Simulation summary

compound  symmetry  method  result  measured
CuZn(OH)$_4$  No. 4  r2SCAN+rVV10  density 3.94 g/cm³; energy above competing phases 33 meV/atom; cohesive energy 3.76 eV/atom  -
Ca$_3$BiO$_3$Br$_3$  No. 160  HSEsol  computed band gap 5.03 eV  -
CuGaGeS$_4$  No. 82  HSEsol  computed least direct gap 2.97 eV; density 3.97 g/cm³; energy above competing phases 3 meV/atom  CuGaGeS4 (tetragonal): density 3.83 g/cm³ (directly measured density)
potassium ruthenate (K$_2$RuO$_4$)  No. 62  r2SCAN+rVV10  formation energy -1.49 eV/atom  -